Simulation summary

monoclinic C₅H₅NO₃S in P2₁/c, at a pressure of 6 GPa; DD-RSH-CAM; calculated band gap: 5.4 eV
monoclinic ordered GaTe₀.₂₅S₀.₇₅ in Pm, [100], [010] shear strain component = +2.25%; HSE06+D3; calculated band gap: 2.0 eV
monoclinic Y₆AsP₄Bi in C2/m; LDA (VWN); calculated band gap: 0.0 eV
Al2BAs3 in Imm2, +0.75% shear strain between [001] and [100]; DFT-LDA; calculated band gap: 0.7 eV